DFT results

trigonal Hg2Cd4SeTe5 in P3m1, #156, +2.4% biaxial strain in (0001), no Poisson relaxation by Stillinger-Weber (force field) -> energy relative to the unstrained structure 11.73 meV atom⁻¹, mean in-plane stress σ_∥ (positive = tensile) 2.288 GPa
rhombohedral Al2In3As2Sb3 in R3m, #160, +2% biaxial strain in (0001), no Poisson relaxation by DFT (PBE) -> energy relative to the unstrained structure 7.967 meV atom⁻¹, mean in-plane stress σ_∥ (positive = tensile) 1.976 GPa
zinc-blende CdSe, uniaxial [001] strain of +3% by bond-order (force field) -> energy relative to the unstrained structure 3.254 meV atom⁻¹, axial stress under uniaxial loading (tensile positive) 1.299 GPa
monoclinic Ta2ScYO8 in P2, #3, uniaxial [010] strain of +1% by DFT (PBE) -> energy relative to the unstrained structure 0.425 meV atom⁻¹, axial stress under uniaxial loading (tensile positive) 1.108 GPa
Suzuki-type MnNa6Cl8, uniaxial [110] strain of -3% by MACE-MPA-0 (machine-learned potential) -> energy relative to the unstrained structure 2.057 meV atom⁻¹, axial stress under uniaxial loading (tensile positive) -0.917 GPa
trigonal ZnGeN2 in P3m1, #156, [11-20] axis strained by +2.4%, remaining dimensions unchanged by DFT (LDA) -> energy relative to the unstrained structure 5.478 meV atom⁻¹, axial stress under uniaxial loading (tensile positive) 6.283 GPa
monoclinic AlGa3P3As in Cm, #8, biaxial ε_∥ = +3%, (001) plane by GFN1-xTB (tight binding) -> energy relative to the unstrained structure 13.96 meV atom⁻¹, mean in-plane stress σ_∥ (positive = tensile) 3.226 GPa
monoclinic PdCo6 in C2/m, #12, biaxial ε_∥ = -2.4%, (001) plane by DFT (PBEsol) (remark: doubtful) -> energy relative to the unstrained structure 14.57 meV atom⁻¹
tetragonal SnSi2 in I-4m2, #119, biaxial ε_∥ = -0.75%, (001) plane by DFT (LDA) -> energy relative to the unstrained structure 1.129 meV atom⁻¹, mean in-plane stress σ_∥ (positive = tensile) -1.027 GPa
tetragonal MoSiC2 in P-4m2, #115, +3% biaxial strain in (001), no Poisson relaxation by PET-OMAD-S (machine-learned potential) -> energy relative to the unstrained structure 25.57 meV atom⁻¹, mean in-plane stress σ_∥ (positive = tensile) 11.20 GPa
cubic Pt7Cu in Fm-3m, #225, uniaxial [110] strain of +1% by GFN1-xTB (tight binding) -> energy relative to the unstrained structure 0.101 meV atom⁻¹, axial stress under uniaxial loading (tensile positive) 0.227 GPa
rhombohedral SnZnO3 in R3c, #161, -3.6% biaxial strain in (0001), no Poisson relaxation by rigid-ion Morse (force field) -> energy relative to the unstrained structure 41.84 meV atom⁻¹, mean in-plane stress σ_∥ (positive = tensile) -18.43 GPa
SnGeSe4 in P2/m, +3% biaxial strain in the (100) plane by PBE+D3(BJ) (remark: doubtful) -> energy relative to the unstrained structure 12.35 meV atom⁻¹
hexagonal ordered Si0.5Ge0.5 in P63mc, #186, [11-20], [1-100] shear strain component = +1.5% by Tersoff (force field) -> energy relative to the unstrained structure 0.835 meV atom⁻¹, σ_shear 0.835 GPa
trigonal ordered BiTe0.5Se0.5 in P3m1, #156, biaxial ε_∥ = +1%, (0001) plane by GFN1-xTB (tight binding) -> energy relative to the unstrained structure 1.005 meV atom⁻¹, mean in-plane stress σ_∥ (positive = tensile) 0.567 GPa
CoFe in Pm-3m, +3% uniaxial strain along [111], other dimensions held by EAM (force field) -> energy relative to the unstrained structure 10.23 meV atom⁻¹, axial stress under uniaxial loading (tensile positive) 9.050 GPa
Ge2P2Te, nanosheet, strained +1.2% along both in-plane axes by MACE-MPA-0 (machine-learned potential) -> energy relative to the unstrained structure 3.763 meV atom⁻¹, average in-plane stress (tensile positive) 2.126 N/m
hexagonal BN in P-6m2, #187, uniaxial [11-20] strain of -3% by GFN1-xTB (tight binding) -> energy relative to the unstrained structure 21.03 meV atom⁻¹, axial stress under uniaxial loading (tensile positive) -24.61 GPa
monoclinic ordered CdS0.5Se0.5 in Cm, #8, biaxial ε_∥ = +1%, (100) plane by Stillinger-Weber (force field) -> energy relative to the unstrained structure 1.845 meV atom⁻¹, mean in-plane stress σ_∥ (positive = tensile) 1.118 GPa
orthorhombic Ga2In2SeTe3 in Fmm2, #42, biaxial ε_∥ = -0.75%, (001) plane by PET-OMAD-S+D3(BJ) (machine-learned potential) -> energy relative to the unstrained structure 0.817 meV atom⁻¹, mean in-plane stress σ_∥ (positive = tensile) -0.677 GPa
ZrTiSi2 in P21/m, +3% biaxial strain in the (100) plane by SevenNet-0 (machine-learned potential) -> energy relative to the unstrained structure 21.58 meV atom⁻¹, mean in-plane stress σ_∥ (positive = tensile) 6.707 GPa
trigonal Zn3Cd3S4Se2 in P3m1, #156, biaxial ε_∥ = -3%, (0001) plane by Stillinger-Weber (force field) -> energy relative to the unstrained structure 18.47 meV atom⁻¹, mean in-plane stress σ_∥ (positive = tensile) -4.327 GPa
monoclinic ordered Hf0.25Zr0.75N in C2/m, #12, uniaxial [100] strain of -3% by PET-MAD-S 1.6 (machine-learned potential) -> energy relative to the unstrained structure 8.867 meV atom⁻¹, axial stress under uniaxial loading (tensile positive) -7.851 GPa
monoclinic As2Se3 in C2/m, #12, biaxial ε_∥ = +1%, (100) plane by PBE+D3(BJ) -> energy relative to the unstrained structure 1.446 meV atom⁻¹, mean in-plane stress σ_∥ (positive = tensile) 0.990 GPa
LaGaO3 in Imma, -1.6% biaxial strain in the (010) plane by PET-MAD-S 1.6 (machine-learned potential) -> energy relative to the unstrained structure 6.133 meV atom⁻¹, mean in-plane stress σ_∥ (positive = tensile) -5.316 GPa
monoclinic ordered Hf0.5Zr0.5O2 in P21/m, #11, +1.6% biaxial strain in (001), no Poisson relaxation by DFT (PBEsol) -> energy relative to the unstrained structure 6.381 meV atom⁻¹, mean in-plane stress σ_∥ (positive = tensile) 6.106 GPa
tetragonal TiZrBa2O6 in P4/mmm, #123, biaxial ε_∥ = -1%, (110) plane by DFT (PBE) -> energy relative to the unstrained structure 3.097 meV atom⁻¹, mean in-plane stress σ_∥ (positive = tensile) -3.327 GPa
HfGeO4 in Cmmm, +1.8% shear strain between [001] and [100] by BLYP -> energy relative to the unstrained structure 1.790 meV atom⁻¹, σ_shear 2.739 GPa
In3AlN4 in Cm, -0.75% biaxial strain in the (001) plane by GFN1-xTB (tight binding) -> energy relative to the unstrained structure 0.648 meV atom⁻¹, mean in-plane stress σ_∥ (positive = tensile) -0.890 GPa
rhombohedral GeSi5C5Sn in R3, #146, biaxial ε_∥ = -2%, (0001) plane by PET-OMAD-S (machine-learned potential) -> energy relative to the unstrained structure 14.07 meV atom⁻¹, mean in-plane stress σ_∥ (positive = tensile) -9.375 GPa
orthorhombic NiCoGe2 in Pmn21, #31, biaxial ε_∥ = -1%, (001) plane by PET-OMAD-S (machine-learned potential) -> energy relative to the unstrained structure 1.589 meV atom⁻¹, mean in-plane stress σ_∥ (positive = tensile) -2.127 GPa
Al2InGaO6 in P-3m1, +1.6% biaxial strain in the (0001) plane, other dimensions held by DFT (PBE) -> energy relative to the unstrained structure 7.020 meV atom⁻¹, mean in-plane stress σ_∥ (positive = tensile) 6.794 GPa